## clean monoclinic HfO2(001) surface, surface Hf atom (bonded to 5 O and H; 0.9 Å below the adsorbate-free surface's top heavy atom; one of 2 alike) beside reacted GeH4 (split into GeH3 (on O) and H (on Hf)), θ = 0.95 nm⁻²
r2SCAN ΔSCF on r2SCAN+rVV10 geometries results
remark: its lab check passed, but had no case like this; the surface is metastable, as it has a lower form; other products may be lower; less sure for a transition metal in a compound
ΔEB(Hf 4f7/2) relative to the substrate line: -0.01 eV
initial-state Hf 4f7/2 chemical shift referenced to the substrate signal: -0.13 eV
Hf 4f7/2 core-level shift from the substrate line (final-state part only): 0.12 eV